Simulation summary

## ZrO2:(Ba,W) in the polar Pca2₁ phase, on 3.12% and 3.12% of cation sites respectively, no applied stress, one SQS realization with cell contents Zr30BaWO64
r2SCAN+rVV10 results
average Bader charge per Ba atom: 1.54 e
average Bader charge per Zr atom: 2.69 e
average Bader charge per W atom: 3.13 e
average Bader charge per O atom: -1.33 e

## nonpolar orthorhombic Pbcn polymorph of Hf0.75Zr0.25O2 at an Ba cation fraction of 3.12% and a compensating O-vacancy site fraction of 1.56%, no applied stress, one SQS realization with cell contents Hf23Zr8BaO63
r2SCAN+rVV10 results
average Bader charge per Ba atom: 1.56 e
average Bader charge per Hf atom: 2.73 e
average Bader charge per Zr atom: 2.69 e
average Bader charge per O atom: -1.36 e

## polar orthorhombic (Pca21) Hf0.5Zr0.5O2 with Ba on 6.25% of the cation sites and compensating vacancies on 3.12% of the O sites, (001) thin film under 0% biaxial strain, one quasirandom Hf15Zr15Ba2O62 supercell
r2SCAN+rVV10 results
average Bader charge per Ba atom: 1.53 e
average Bader charge per Hf atom: 2.72 e
average Bader charge per Zr atom: 2.67 e
average Bader charge per O atom: -1.35 e